Computed values

Crystal; Case; Functional; Remark; ¹⁷O quadrupole coupling C_Q (eQV_zz/h) [MHz]
a-InGaZnO4 (low density, 4.75 g/cc); O atom (bonded to 1 In, 1 Ga and 1 Zn at 1.82 to 2.20 Å), quenched, defect-free, sample ID 6; LAK on r²SCAN geometries; "such values missed their lab check; a learned potential made the glass"; 5.34